Computed values

Within r²SCAN+D3(BJ)-ATM, In2GaAl2As5 [I-4m2] (on the lattice of In2GaAl2P5) is found to have a ⟨ε∞⟩ of 9.454 and a n∞ (orientational average) of 3.075.
Within PBEsol, Mg2CdZnO4 [#156] (remark: doubtful) is found to have a ⟨ε∞⟩ of 4.285, an isotropic average of the lattice thermal conductivity tensor at room temperature of 18.38 W/m·K, a phonon thermal conductivity perpendicular to the c-axis at room temperature of 23.89 W/m·K, a c-axis component of the lattice thermal conductivity tensor at room temperature of 7.362 W/m·K, a direction-averaged lattice contribution to the thermal conductivity at room temperature with every element isotopically pure of 19.47 W/m·K and a n∞ (orientational average) of 2.070.